Computed values

Calculations on a surface Ti atom (bonded to 6 O; 1.4 Å below the adsorbate-free surface's top heavy atom) beside intact adsorbed Si(nPr)(OMe)3 on hydroxylated anatase TiO2(001), with 4.7 terminal OH per nm² (coverage 0.78 per nm²) with PBEsol ΔSCF on r2SCAN+rVV10 geometries (remark: its lab check passed, but had no case like this; the real surface's full reconstruction is left out; less sure for a transition metal in a compound) yield a Ti 2p3/2 core-level shift with respect to the substrate line of -0.15 eV. With HSE06 ΔSCF on r2SCAN+rVV10 geometries, we obtain for a Ti atom (bonded to 4 O, and to O of the surface) of intact adsorbed Ti(OMe)4 on hydroxyl-covered (0001) face of alpha-Al$_2$O$_3$ bearing 15.3 bridged OH groups per square nanometre (adsorbed at a surface density of 0.73 × 10¹⁴ per cm²) (remark: not checked against measurements; less sure, as electrons probably drifted into a level that the hole pulls down; less sure for a transition metal in a compound) a core-level Ti 2p3/2 binding-energy shift (relative to Ti bonded to 4 O in gaseous Ti(OMe)4) of -0.50 eV.